DFT results

DFT (r2SCAN) run on Al₂SiO₅ (C2) finished: D_calc = 2.75 g/cm3, E_hull (compound itself excluded from the hull) = 244 meV per atom, energy of cohesion = 6.22 eV per atom [lab value: Al2SiO5 (andalusite, Pnnm): density 3.17 g/cm³ (from specific gravity)]
DFT (r2SCAN) run on TiWS₄ (P6₃/mmc) finished: D_calc = 5.12 g/cm3, E_hull (compound itself excluded from the hull) = 37 meV per atom, energy of cohesion = 5.24 eV per atom, electronic DOS g(E_F) = 0.14 per eV per atom
DFT (r2SCAN) run on VWO4 (Pbcn) finished: D_calc = 7.87 g/cm3, E_hull (compound itself excluded from the hull) = 37 meV per atom, energy of cohesion = 6.41 eV per atom, electronic DOS g(E_F) = 0.32 per eV per atom
DFT (r2SCAN) run on Y₂Si (I4/mcm) finished: D_calc = 4.46 g/cm3, E_hull (compound itself excluded from the hull) = 113 meV per atom, energy of cohesion = 4.89 eV per atom, electronic DOS g(E_F) = 0.58 per eV per atom
r²SCAN+U+rVV10 run on CoSbF₆ (P1̄) finished: D_calc = 4.33 g/cm3, E_hull (compound itself excluded from the hull) = 57 meV per atom
DFT (r2SCAN) run on Cs4NaPbNS3 (P21/c) finished: D_calc = 3.95 g/cm3, E_hull (compound itself excluded from the hull) = 62 meV per atom, energy of cohesion = 3.00 eV per atom
DFT (r2SCAN) run on Tl3LuCd4Zn6Mn2Sc2S18 (P-3m1) finished: D_calc = 4.94 g/cm3, E_hull (compound itself excluded from the hull) = 29 meV per atom, energy of cohesion = 3.68 eV per atom, electronic DOS g(E_F) = 0.00 per eV per atom
r²SCAN+U run on scandium aluminate (P6₃cm) finished: D_calc = 3.89 g/cm3 [lab value: ScAlO3 (perovskite, Pnma): density 4.28 g/cm³]
r²SCAN+rVV10 run on Pt₃CTe (Pc) finished: D_calc = 13.73 g/cm3, E_hull (compound itself excluded from the hull) = 77 meV per atom, energy of cohesion = 5.79 eV per atom, electronic DOS g(E_F) = 0.63 per eV per atom
r²SCAN+rVV10 run on Hf₂WO₇ (P1) finished: D_calc = 9.14 g/cm3
DFT (r2SCAN) run on Fe2Ru3RhSn2 (Amm2) finished: D_calc = 10.29 g/cm3, E_hull (compound itself excluded from the hull) = 243 meV per atom, energy of cohesion = 4.98 eV per atom, electronic DOS g(E_F) = 0.57 per eV per atom
DFT (r2SCAN) run on CaMnTiN₃ (Cmcm) finished: D_calc = 4.28 g/cm3, E_hull (compound itself excluded from the hull) = 226 meV per atom, energy of cohesion = 5.12 eV per atom, electronic DOS g(E_F) = 0.11 per eV per atom
DFT (r2SCAN) run on MgZrN2 (R-3m) finished: D_calc = 5.20 g/cm3, energy of cohesion = 5.84 eV per atom
DFT (r2SCAN) run on CuAgC (P6₃/mmc) finished: D_calc = 7.42 g/cm3, E_hull (compound itself excluded from the hull) = 298 meV per atom, energy of cohesion = 4.49 eV per atom, electronic DOS g(E_F) = 0.20 per eV per atom
r²SCAN+rVV10 run on PbHg₂Se₂ (C2/m) finished: D_calc = 9.05 g/cm3, E_hull (compound itself excluded from the hull) = 60 meV per atom, energy of cohesion = 2.29 eV per atom, electronic DOS g(E_F) = 0.05 per eV per atom
DFT (r2SCAN) run on Sc₂Mg₃Co₃ (P2₁/m) finished: D_calc = 3.99 g/cm3, E_hull (compound itself excluded from the hull) = 51 meV per atom, energy of cohesion = 3.55 eV per atom, electronic DOS g(E_F) = 0.58 per eV per atom
r²SCAN+rVV10 run on lithium aluminum oxide (I4̄2d) finished: D_calc = 2.74 g/cm3, E_hull (compound itself excluded from the hull) = 48 meV per atom, energy of cohesion = 5.73 eV per atom [lab value: LiAlO2 (phase not stated): density 2.554 g/cm³]
r²SCAN+U run on TiSnF6 (R-3) finished: D_calc = 3.68 g/cm3, E_hull (compound itself excluded from the hull) = 40 meV per atom
r²SCAN+rVV10 run on CrHfNSe₂ (R3̄m) finished: D_calc = 7.61 g/cm3, E_hull (compound itself excluded from the hull) = 38 meV per atom, energy of cohesion = 5.48 eV per atom
r²SCAN+rVV10 run on lithium indium telluride (R3̄m) finished: D_calc = 5.82 g/cm3, E_hull (compound itself excluded from the hull) = 86 meV per atom, energy of cohesion = 2.98 eV per atom [lab value: LiInTe2 (tetragonal, I-42d): density 4.87 g/cm³]
DFT (r2SCAN) run on chromium dihydride (I4/mmm) finished: D_calc = 4.45 g/cm3, E_hull (compound itself excluded from the hull) = -4 meV per atom, energy of cohesion = 2.72 eV per atom, electronic DOS g(E_F) = 0.18 per eV per atom
r²SCAN+rVV10 run on PtHfTeSe₆ (P2/m) finished: D_calc = 7.33 g/cm3, E_hull (compound itself excluded from the hull) = 86 meV per atom, energy of cohesion = 4.09 eV per atom
DFT (r2SCAN) run on Hf₅NbC₆ (C2/m) finished: D_calc = 11.95 g/cm3, E_hull (compound itself excluded from the hull) = -4 meV per atom, energy of cohesion = 8.02 eV per atom, electronic DOS g(E_F) = 0.16 per eV per atom
r²SCAN+U run on Fe2TiO5 (Pm) finished: D_calc = 3.38 g/cm3, E_hull (compound itself excluded from the hull) = 157 meV per atom [lab value: Fe2TiO5 (pseudobrookite, Cmcm): density 4.39 g/cm³ (mineral specific gravity)]
DFT (r2SCAN) run on SrCo₂NbN₃ (Cmcm) finished: D_calc = 5.22 g/cm3, E_hull (compound itself excluded from the hull) = 81 meV per atom, energy of cohesion = 5.26 eV per atom, electronic DOS g(E_F) = 0.39 per eV per atom
DFT (r2SCAN) run on GeRu₂O₆ (Immm) finished: D_calc = 7.53 g/cm3, E_hull (compound itself excluded from the hull) = 272 meV per atom, energy of cohesion = 4.85 eV per atom
r²SCAN+rVV10 run on gamma-In2Se3 (P61) finished: D_calc = 5.36 g/cm3, E_hull (compound itself excluded from the hull) = -20 meV per atom, energy of cohesion = 3.35 eV per atom [lab value: In2Se3 (phase not stated): density 5.7 g/cm³, cohesive energy 3.05 eV per atom (heats of formation)]
r²SCAN+rVV10 run on Ag₂Zn₃SiAs₄ (Pmma) finished: D_calc = 6.10 g/cm3, energy of cohesion = 2.97 eV per atom, electronic DOS g(E_F) = 0.134 per eV per atom
DFT (r2SCAN) run on Ta₃Fe₃Co₃ZnAl₂ (Imm2) finished: D_calc = 10.75 g/cm3, E_hull (compound itself excluded from the hull) = 45 meV per atom, energy of cohesion = 5.35 eV per atom, electronic DOS g(E_F) = 0.25 per eV per atom
DFT (r2SCAN) run on SrCoMoN₃ (P1̄) finished: D_calc = 5.25 g/cm3, E_hull (compound itself excluded from the hull) = 86 meV per atom, energy of cohesion = 5.00 eV per atom
r²SCAN+U run on HfV₂O₅ (Cc) finished: D_calc = 6.96 g/cm3, E_hull (compound itself excluded from the hull) = 32 meV per atom
r²SCAN+rVV10 run on Th₃IrH₄O₄ (Amm2) finished: D_calc = 11.09 g/cm3, energy of cohesion = 6.31 eV per atom, electronic DOS g(E_F) = 0.237 per eV per atom